Simulation summary

Li–C pair (neutral atoms, isolated), lowest-lying state found, taken as positive with the positive pole at C by scalar-relativistic r2SCAN -> dipole at 0.05 Å internuclear separation -0.07 D, dipole at 0.07 Å internuclear separation -0.15 D, dipole at 0.1 Å internuclear separation -0.32 D, dipole at 0.125 Å internuclear separation -0.48 D, dipole at 0.15 Å internuclear separation -0.64 D, dipole at 0.2 Å internuclear separation -0.96 D
monolayer SnTe (SnS type), εxx = εyy = +4%, uniform P → −P switching in a fixed cell by DFT (LDA) (remark: not checked against measurements) -> energy barrier ΔE for ferroelectric switching 3.87 meV per 4-atom cell
model 2 of the a-SiO2/a-InGaZnO4 interface with a nearby oxygen vacancy, depth in a-SiO2 = 1.8 Å, relative to interface 2 by HISS (remark: one site in one model; one charge is only metastable; the same calculation in HSE06 missed its lab check) -> +2/+1 trap level above the valence band edge of amorphous InGaZnO4 3.95 eV
GaAs (F-43m) with 6.25% of the As atoms replaced by N (1.4×10²¹ cm⁻³), neutral dopants in a periodic supercell, undoped r2SCAN lattice parameters, without SOC by TASK on r2SCAN geometries (remark: the same calculation in HSE06 missed its lab check) -> calculated bandgap shift upon doping, measured between the host-like band edges -0.745 eV